Calculated properties

compound	symmetry	case	functional	remark	CBM effective mass [mₑ]
BaMnAsCl	Cm, no. 8	-	vdW-DF-C09	-	0.95
Si2CGe	I-42d, no. 122	under biaxial strain of +2% in the (001) plane	GLLB-SC	-	0.27
MgCd3Zn2S6	P3m1, no. 156	under biaxial strain of +1% in the (0001) plane	PBE	-	0.16
zirconium titanate	P-4m2, no. 115	-	PBEsol	doubtful	0.99
InGa3S4	P3m1, no. 156	using the InGa3Se4 cell parameters	PBEsol+D3(BJ)	-	0.16
HfZr2S5Se	P3m1, no. 156	shear strain of +2.25% between the [1-100] and [11-20] directions	PBE+D3(BJ)	doubtful: the gap is so narrow that the bands may be inverted	0.50
Ti2ZrSnO8	I-4	+2.4% uniaxial strain along [001]	PBEsol	-	1.18
Mg2SnSiN4	Ama2, no. 40	-	SCAN	-	0.22